Computed values

La2O(CN2)2 in C2/c, monoclinic
functional: r²SCAN
wavenumber ν̃ of the most intense IR line: 2031 cm^-1
integrated IR intensity (strongest peak): 4424 km/mol
total integrated IR intensity: 9922 km/mol
max. polar LO freq.: 2120 cm^-1

strontium gallate (SrGa2O4) in P21/c, monoclinic
functional: r²SCAN
wavenumber ν̃ of the most intense IR line: 618 cm^-1
integrated IR intensity (strongest peak): 281 km/mol
total integrated IR intensity: 3729 km/mol
max. polar LO freq.: 804 cm^-1